Calculated properties

compound, functional, remark, length of the breaking Ni-Cl bond in the transition state [Å], Cl-Si bond length in the transition state (forming bond) [Å], "rigid-slab imaginary frequency at the first-order saddle point, given as a positive number [cm^-1]", net Bader charge of the adsorbate at the transition state [e], ΔZPE‡ (forward) [eV]
reaction NiCl2* + SiH3* → NiCl* + SiH3Cl* on the Ni/Si-terminated NiSi(111) surface, rev-vdW-DF2, further bonds break past the saddle, 2.27, 2.77, 85, -1.16, -0.05